MgScS2 (R-3m, #166); r2SCAN (remark: without LO-TO splitting); highest Γ-point phonon frequency 316 cm-1
Ti7MnGe4 (C2/m); PBEsol; S-wave velocity of the polycrystalline material 3.426 km/s; θ_D from the mean sound velocity 460.1 K
K2LiF3 (C2/c); r2SCAN; V/N 16 Å^3/atom
Pd2Ni2GeSi (P4mm, #99); r2SCAN-L; formation enthalpy -0.5 eV per atom